DFT results

According to r²SCAN, Ag2CdO4 [I41/a] has a nearest-neighbour bond length d(Ag–O) of 2.00 Å and a nearest-neighbour bond length d(Cd–O) of 2.40 Å.

According to r²SCAN, Ba1 O3 Pd1 Sr1 [C2/m] has a nearest-neighbour bond length d(Pd–O) of 2.02 Å, a nearest-neighbour bond length d(Sr–O) of 2.52 Å and a nearest-neighbour bond length d(Ba–O) of 2.59 Å.

At the r²SCAN level, Be1 Se2 Zn1 [Pna2₁] shows a nearest-neighbour bond length d(Be–Se) of 2.23 Å and a nearest-neighbour bond length d(Zn–Se) of 2.44 Å.

According to r²SCAN, Gd4GeO8 [Pnma] has a nearest-neighbour bond length d(Ge–O) of 1.76 Å and a nearest-neighbour bond length d(Gd–O) of 2.22 Å.

According to r²SCAN+U, Co1 O6 Te1 Zn2 [C2/c] has a nearest-neighbour bond length d(Te–O) of 1.91 Å, a nearest-neighbour bond length d(Zn–O) of 1.92 Å and a nearest-neighbour bond length d(Co–O) of 2.05 Å.

At the r²SCAN level, As1 Se1 U1 [P4/nmm] shows a closest As–As contact distance of 2.83 Å and a nearest-neighbour bond length d(U–Se) of 2.97 Å.

At the r²SCAN+U+rVV10 level, Fe(H₂PO₄)₂·2H₂O [P2₁/c] shows a nearest-neighbour bond length d(H–O) of 0.99 Å, a nearest-neighbour bond length d(P–O) of 1.51 Å and a nearest-neighbour bond length d(Fe–O) of 2.11 Å.

At the r²SCAN+U level, Cs2 F6 Na1 Ti1 [C2/m] shows a nearest-neighbour bond length d(Ti–F) of 1.97 Å, a nearest-neighbour bond length d(Na–F) of 2.23 Å and a nearest-neighbour bond length d(Cs–F) of 3.10 Å.

According to r²SCAN+rVV10, KGdGeS4 [P21] has a nearest-neighbour bond length d(Ge–S) of 2.18 Å, a nearest-neighbour bond length d(Gd–S) of 2.81 Å and a nearest-neighbour bond length d(K–S) of 3.17 Å.

According to r²SCAN, layered antiperovskite Li₇O₂Br₃ has a nearest-neighbour bond length d(Li–O) of 1.89 Å and a nearest-neighbour bond length d(Li–Br) of 2.78 Å.

At the r²SCAN level, Ca2 N8 Si5 [Cc] shows a nearest-neighbour bond length d(Si–N) of 1.67 Å and a nearest-neighbour bond length d(Ca–N) of 2.31 Å.

According to r²SCAN, Au2 Ba1 F8 [I4̄] has a nearest-neighbour bond length d(Au–F) of 1.91 Å and a nearest-neighbour bond length d(Ba–F) of 2.59 Å.

At the r²SCAN+U level, Mg1 Ni1 O2 [R3̄m] shows a nearest-neighbour bond length d(Mg–O) of 2.09 Å and a nearest-neighbour bond length d(Ni–O) of 2.10 Å.

At the r²SCAN level, double perovskite barium magnesium tungstate [Fm3̄m] shows a nearest-neighbour bond length d(W–O) of 1.93 Å, a nearest-neighbour bond length d(Mg–O) of 2.13 Å and a nearest-neighbour bond length d(Ba–O) of 2.87 Å.

According to r²SCAN, B1 Cu1 S1 Se1 [I2₁2₁2₁] has a nearest-neighbour bond length d(B–S) of 1.95 Å, a nearest-neighbour bond length d(B–Se) of 2.09 Å and a nearest-neighbour bond length d(Cu–S) of 2.29 Å.

At the r²SCAN level, O6 Sc1 Te1 Y1 [P3̄1c] shows a nearest-neighbour bond length d(Te–O) of 1.93 Å, a nearest-neighbour bond length d(Sc–O) of 2.10 Å and a nearest-neighbour bond length d(Y–O) of 2.31 Å.